{"compound": "beta-TiCl3", "method": "r²SCAN+rVV10", "lead of parallel spins over the best other order [meV per magnetic atom]": -32}
{"compound": "MnGa2", "space_group": "P4/mmm, #123", "method": "r2SCAN", "largest atomic moment [μB]": 3.45, "magnetisation [T]": 0.00, "size of the spin polarisation at Fermi level [%]": 0.0, "lead of parallel spins over the best other order [meV per magnetic atom]": -5.3}
{"compound": "LuAlO3", "space_group": "Cmcm, #63", "method": "HSE06", "theoretical band gap [eV]": 5.05}
{"compound": "Pb2ZnWO6", "space_group": "Pmn21", "method": "HSE06", "theoretical least direct gap [eV]": 3.60}